Simulation summary

Si–O bond cleavage in SiF$_3$-OSiH$_3$ (a cluster model of SiO$_2$) by HF$_2$⁻ in aqueous solution, 3 further explicit waters, etchant at 1 mol/L, an alternative to the lowest path found, associative path by LC-ωPBE-D3(BJ)/SMD//B3LYP-D4 (remark: this method missed its lab check) → Gibbs free energy barrier at 25 °C (largest rise from the reactants or any preceding minimum) 27.7 kJ mol⁻¹
H-covered Si(001)-2×1, strained by +3.0% in its plane, neutral N atom on Si's site, 2.51 nm² cell by HSE06-D3(BJ)//r2SCAN+rVV10 (remark: r2SCAN+rVV10 missed its lab check; includes a rearrangement of the surface; its electronic state is in doubt; the dopant has lost some of that site's bonds) → third-layer segregation energy between the dimer rows, referenced to the ninth layer, negative if favourable 0.29 eV
α-cristobalite SiO2(101) with 4.9 single silanols per nm², band of the O-H stretch of OH bonded to Hf (the highest in wavenumber of 3 such; one mode per cell) at the reacting site before the step Hf-O-H* + Hf(NMe2)4 → Hf-O-Hf(NMe2)3* + HNMe2 (earlier: HfCl4 binds at O-H and loses Cl as HCl, then H2O replaces the grafted group's Cl with OH, releasing HCl (three times)), 1.6 nm² cell by r2SCAN+rVV10 (remark: such values missed their lab check in r2SCAN+rVV10) → harmonic vibrational frequency 3928 cm-1, anharmonic frequency (Morse estimate) 3743 cm-1, harmonic frequency ω of the deuterated analog (D for H) 2864 cm-1
reaction ZrCp2Cl2* → Zr(cyclo[CCHCHCHCH])CpCl2* + H* on Al-terminated D023-ZrAl3(110) by harmonic transition-state theory on RPBE//rev-vdW-DF2 → log10 of the forward rate constant in s⁻¹ at 200 °C 1.9, log10 of the forward rate constant in s⁻¹ at 300 °C 3.7, log10 of the forward rate constant in s⁻¹ at 400 °C 5.0, log10 k$_b$ (s⁻¹ per site, unit coverages) at 300 °C 6.8, log10 of the reaction probability per gas-surface collision at 300 °C -14.0
Cu (space group Fm$\bar{3}$m), (100) cleavage through a layer of substitutional In on Cu sites, 3.92 In per nm² or 1 per 4 primitive cells of the plane, neutral cell, cut between atomic planes 1.79 Å apart by PBEsol on rescaled r2SCAN geometries (remark: the same calculation in r2SCAN missed its lab check) → change in relaxed work of separation per In atom (bulk-to-surface segregation energy, negative if embrittling) -1.21 eV, relative change in relaxed W$_{sep}$ vs. the pure crystal -20.9 %
antiparallel bilayer of CdCl2 on GaSe with its upper layer shifted 1/6 of the cell's long diagonal from AbbA AcB stacking, sites lettered from the bottom, anions in capitals, strained to a common lattice, AbbA BaC is at 1/3 by r2SCAN+rVV10 (remark: not checked against measurements) → total energy relative to the AbbA BaC-stacked bilayer 39.03 meV per unit cell, interlayer spacing d (between the facing atomic planes) 3.541 Å, change in electrostatic potential from the bottom vacuum to the top vacuum 25.8 mV
amorphous In-Ga-Zn oxide (In:Ga:Zn = 1:4:1), O atom (bonded to 1 In, 1 Ga and 1 Zn; 3.42 Å from the defect) at an O vacancy (charge +2; the missing O was bonded to 1 In, 1 Ga and 1 Zn; nearest metals Ga at 2.0 Å, Zn at 2.3 Å, In at 2.8 Å, Ga at 3.1 Å and Zn at 3.1 Å) by r²SCAN (remark: such values missed their lab check; a learned potential made the glass; includes a lasting rearrangement of the glass) → ¹⁷O C_Q 5.86 MHz, asymmetry η$_Q$ of the quadrupole coupling tensor 0.75
hydroxylated wurtzite ZnO(0001), with 5.6 bridging OH per nm², Ga atom (in CH4GaO; bonded to O and C, and to 2 O of the surface) of the adsorbed product of the step O-GaMe2* + H2O → O-GaMe(OH)* + CH4 (earlier: GaMe3 binds at O-H and loses Me as CH4), coverage 0.92 per nm² by PBEsol ΔSCF on r2SCAN+rVV10 geometries (remark: its lab check passed, but had no case like this; the slab has an unscreened polarization field; the slab's own field lowers the top's lines by roughly 0.2 eV against the substrate's; its calibration, in a metal, may not carry over; the product may have lower forms) → BE(Ga 2p3/2) relative to E$_{vac}$ of the surface prior to adsorption (single-line experimental calibration) 1120.17 eV
cleavage of the Si–N bond by aqueous F⁻ in the SiF$_3$-N(CH$_3$)$_2$ cluster model of SiCN, 3 further explicit waters, etchant at 1 mol/L, associative path by DLPNO-CCSD(T)/CBS//B3LYP-D4 plus ωB97M-V/SMD solvation (remark: this method missed its lab check; rough, as its top isn't a saddle; ωB97M-V's Si-N barriers are far below those from measured etch rates) → Gibbs free energy barrier at 25 °C (largest rise from the reactants or any preceding minimum) 42.0 kJ mol⁻¹, log10(k$_{Eyring}$/s⁻¹) per bond at 25 °C with 1 mol/L etchant 5.4
gaseous Mo(NCMe)2, name: bis(acetonitrile)molybdenum by ωB97M-V//ωB97X-D3(BJ) → ground-state 2S + 1 value 3
gaseous SnMeCl2, name: dichloro(methyl)tin by G0W0@ωB97X-D3(BJ)//ωB97X-D3(BJ) (remark: not checked against measurements) → binding energy of occupied level 1 counted down from the HOMO, degenerate levels counted once 9.0 eV, binding energy of occupied level 2 counted down from the HOMO, degenerate levels counted once 11.1 eV, binding energy of occupied level 3 counted down from the HOMO, degenerate levels counted once 11.5 eV, binding energy of occupied level 4 counted down from the HOMO, degenerate levels counted once 11.8 eV, binding energy of occupied level 5 counted down from the HOMO, degenerate levels counted once 12.3 eV, binding energy of occupied level 6 counted down from the HOMO, degenerate levels counted once 12.7 eV
aminated monoclinic HfO$_2$(001) covered with bridging NH$_2$ (3.8 per nm²) and bridging OH (3.8 per nm²), band of the bend of OH bonded to two Hf (mixed with the rock of CH3 bonded to Si; the lower in wavenumber of 2 such; one mode per cell) at the reacting site after the step N-H* + SiMe3(NMe2) → N-SiMe3* + HNMe2, 1.1 nm² cell by rev-vdW-DF2 (remark: not checked against measurements; the product may have lower forms) → IR intensity per cell with the field normal to the surface 1.0 km/mol
Ni$_2$Si (space group Pnma), Sn diffusion via vacancies, on Ni's site, paired with a vacancy of Ni, axes b < a < c by PBEsol on r2SCAN geometries (remark: not checked against measurements; an upper bound; activation energies built on it missed their lab check) → migration barrier E$_m$ (∥ [010]) 1.54 eV, upper bound on the migration barrier within the (001) plane 1.54 eV, upper limit on the migration energy for diffusion in all three dimensions 1.66 eV, energy of the highest solute–vacancy exchange transition state above the lowest-energy solute–vacancy pair 1.17 eV
amorphous In-Zn mixed oxide with a molar In-to-Zn ratio of 5:1, In atom (bonded to 5 O at 2.10 to 2.36 Å), defect-free, quenched sample 6 by LAK on r2SCAN geometries (remark: such values missed their lab check, which had only other elements; a learned potential made the glass) → ¹¹⁵In NMR quadrupolar coupling parameter C_Q -202 MHz
amorphous SiO2 on monolayer MoS2, O atom (bonded to 2 Si at 1.61 Å with an angle of 137°; 5.3 Å from the defect's centre; 6.5 Å into the amorphous SiO2 from the interface) at an O vacancy (charge 0; 1.8 Å into the amorphous SiO2 from the interface) in a stack by HSE06 on HSE06+D3(BJ) geometries (remark: one small model of the interface) → IAO atomic charge of oxygen in the electronic ground state -0.91 e
hexagonal BN, C$_{\mathrm{B}}$-V$_{\mathrm{B}}$ complex, at the measured lattice, charge 0, spin 1, about Cs symmetry, nucleus: N with 2 B at 1.39 to 1.41 Å, 2.73 Å from the atom with the most spin by PBEsol on HSE06 geometries (remark: not fully relaxed) → ¹⁴N isotropic hyperfine coupling constant 42.2 MHz, ¹⁴N anisotropic hyperfine constant b (A∥ = a + 2b) 16.2 MHz, e²Qq/h (¹⁴N) 2.59 MHz, spin-up minus spin-down electron count in the atom's Voronoi cell 0.663 electrons
alpha-GaN, As$_{\mathrm{N}}$-B$_{\mathrm{Ga}}$ complex, charge +1, spin 1/2, about Cs symmetry, nucleus: N with 1 B at 1.57 Å and 3 Ga at 2.01 to 2.06 Å, 2.87 Å from the atom with the most spin, mean of 3 alike by r2SCAN on HSE06 geometries → e²Qq/h (¹⁴N) -0.91 MHz, spin-up minus spin-down electron count in the atom's Voronoi cell 0.088 electrons
clean m-ZrO$_2$($\bar{1}$11), surface Zr atom (bonded to 6 O, and to Cl of the adsorbate; 1.3 Å below the adsorbate-free surface's top heavy atom; one of 3 alike) beside intact adsorbed TiCl4, coverage 0.75 per nm² by r2SCAN ΔSCF on r2SCAN+rVV10 geometries (remark: its lab check passed, but had no case like this; its calibration, in a metal, may not carry over; less sure for a transition metal in a compound) → BE(Zr 3d5/2) relative to E$_{vac}$ of the surface prior to adsorption (single-line experimental calibration) 186.81 eV
TiTaN2 (space group I41/amd), F trapped at a vacancy of Ta, F next to 6 N and 2 Ta and 1 Ti, one Ti atom moved from its own site to a site of Ta by r²SCAN (remark: the real crystal is probably full of vacancies, unlike this ideal one) → nearest F–N separation 2.16 Å, nearest F–Ta separation 2.16 Å, nearest F–Ti separation 2.19 Å, off-centre distance of fluorine from the closest ideal titanium site (vacated) 0.90 Å
amorphous In$_2$O$_3$, O atom (bonded to 3 In; 3.79 Å from the defect) at an O vacancy holding one H (charge +1; as H on metal; the missing O was bonded to 4 In; nearest metals In at 2.2 Å, In at 2.3 Å, In at 2.3 Å, In at 2.6 Å and In at 3.9 Å) by r²SCAN (remark: not checked against measurements; a learned potential made the glass; without the cell's charged background, about 0.2 eV higher per unit of positive charge; with the core hole its sign may differ) → initial-state contribution to the O 1s binding energy shift from the average over O atoms in the defect-free film -0.07 eV, O 1s BE shift (initial state only, same atom, defective minus pristine) 0.16 eV
the gas-phase dissociation MgCp(SiH3)⁻ → Mg(SiH3) + Cp⁻ by ωB97M-V//ωB97X-D3(BJ) (remark: not checked against measurements) → reaction energy for dissociation at 0 K 1.98 eV
amorphous InGaZnO$_4$ slab bearing 6.9 OH per square nanometer of surface, band of the bend of OH bonded to Ga (2 modes per cell) at the reacting site before the step O-H* + O-SiH2(NHtBu)* → (O)2SiH2* + tBuNH2 (earlier: SiH2(NHtBu)2 binds at O-H and loses NHtBu as tBuNH2), 1.2 nm² cell by PBEsol (remark: not checked against measurements; one small patch, and a learned potential made the glass) → IR intensity per cell with the field normal to the surface 1.7 km/mol
a-In–Ga–Zn–O with cation ratio In:Ga:Zn = 10:1:1, In atom (bonded to 5 O; 3.59 Å from the defect) at an O vacancy (charge +2; the missing O was bonded to 2 In and 1 Zn; nearest metals Zn at 2.2 Å, In at 2.3 Å, In at 2.9 Å, Ga at 3.0 Å and In at 3.6 Å) by r²SCAN (remark: not checked against measurements; a learned potential made the glass; without the cell's charged background, about 0.2 eV higher per unit of positive charge; with the core hole its sign may differ) → initial-state contribution to the In 1s binding energy shift from the average over In atoms in the defect-free film -0.29 eV, In 1s BE shift (initial state only, same atom, defective minus pristine) -0.04 eV
elementary step Al(CH2CHCH2)Cl2* + * → AlCl2* + CH2CHCH2* on Al-terminated Ni2Al3(10-11) by harmonic transition-state theory on r2SCAN+rVV10//rev-vdW-DF2 (remark: the same calculation in rev-vdW-DF2 missed its lab check on barriers) → log10 of the forward rate constant in s⁻¹ at 200 °C 7.5, log10 of the forward rate constant in s⁻¹ at 300 °C 8.4, log10 of the forward rate constant in s⁻¹ at 400 °C 9.1, log10 k$_b$ (s⁻¹ per site, unit coverages) at 300 °C 6.8, log10 of the reaction probability per gas-surface collision at 300 °C 0.0
cubic La$_2$O$_3$ (space group Ia$\bar{3}$), Ta$_{\mathrm{i}}$ by HSE06 (remark: a lower state may be missing; spin-orbit coupling matters here, and is left out; less sure for a partly filled d or f shell; r2SCAN misplaces the host's 4f levels; a charge may not be stable; the host's gap may be too narrow; this method missed its lab check) → charge-state transition level (+/0) referenced to the VBM 4.38 eV, charge-state transition level (+/0) under the CBM 0.57 eV, charge-state transition level (0/-) referenced to the VBM 4.52 eV, charge-state transition level (0/-) under the CBM 0.43 eV
amorphous SiO$_2$ containing one OH for every six silicon atoms (simulated as Si$_{36}$O$_{75}$H$_6$), reaction Si-O + CH3OH → Si-OCH3 + H-O of one molecule with one Si-O bond, mean over 3 typical bonds by PBE0-D3(BJ) on r2SCAN+rVV10 geometries (remark: barely checked against measurements; the glass is a bond-switching model; probably about 0.2 eV too low, to judge by coupled cluster on molecules; at some sites it includes a lasting rearrangement of the glass; at some sites a higher saddle may lie on the way) → E$_{TS}$ (vs. free gas + empty glass) 1.65 eV
RuSi (space group Pm$\bar{3}$m), W diffusion via vacancies, on Ru's site, paired with a vacancy of Ru by r²SCAN (remark: this method missed its lab check; may not be converged with the cell's size) → activation energy of diffusion at a fixed vacancy concentration 3.91 eV
a single B adatom on bare CoSi2(111), ending in a Si-Co-Si trilayer by r2SCAN+rVV10 (remark: this method missed its lab check on barriers; it lies within the top layers, so is no ordinary adatom) → surface migration energy by the hopping mechanism, easiest direction 1.198 eV
dissociation of adsorbed H$_2$O into adsorbed OH and H on CH$_2$CHCH$_2$-precovered Ir(211) (1.8 CH$_2$CHCH$_2$ per nm²), 1.09 nm² cell by harmonic transition-state theory on r2SCAN+rVV10//rev-vdW-DF2 (remark: the same calculation in rev-vdW-DF2 missed its lab check on clean surfaces' barriers; any barrier to entering the layer is left out) → log10 of the unblocked reaction probability per gas-surface encounter at 300 °C (no blocking by the layer) -0.7
rutile SnO2 (space group P42/mnm), Zn on Sn's site, charge +2, spin 2, about C2v symmetry, nucleus: Sn with 6 O at 2.00 to 2.16 Å, 2.16 Å from the atom with the most spin, mean of 2 alike by HSE06 (remark: a lower, rearranged state exists; the isotropic part lacks core polarization) → isotropic ¹¹⁹Sn hyperfine coupling constant A$_{iso}$ 37.5 MHz, A$_{dip}$(¹¹⁹Sn) (A∥ = A$_{iso}$ + 2A_dip) 1.56 MHz
hydroxylated anatase TiO$_2$(001) slab with 4.7 terminally bound OH per nm² of surface, O atom (bonded to H and P; donating an H bond to O; O-P 1.53 Å) of intact adsorbed BuPO3H2, coverage 0.78 per nm² by HSE06 ΔSCF on r2SCAN+rVV10 geometries (remark: not checked against measurements; the real surface's full reconstruction is left out) → core-level O 1s binding-energy shift (relative to O bonded to H and P in gaseous BuPO3H2) -1.53 eV
Si$_2$CN$_4$ (space group Aea2), Re$_{\mathrm{C}}$ by HSE06 → d$_{NN}$(Re–N) at q = 0 1.71 Å, Re off-site displacement, q = 0 1.22 Å, d$_{NN}$(Re–N) at q = -1 1.73 Å, Re off-site displacement, q = -1 1.17 Å, d$_{NN}$(Re–N) at q = -2 1.74 Å, Re off-site displacement, q = -2 1.21 Å